DFT results

At the DFT-PBEsol level, Hf1 O9 Sn1 Sr3 Zr1 in Amm2, No. 38 (remark: doubtful: the cell and its end members may not have kept one structure) shows an energy of mixing ΔE<sub>mix</sub> (reference states: Sr<sub>3</sub>ZrSn<sub>2</sub>O<sub>9</sub> and Sr<sub>3</sub>ZrHf<sub>2</sub>O<sub>9</sub>, both in space group Cmmm) of -6.086 meV per atom.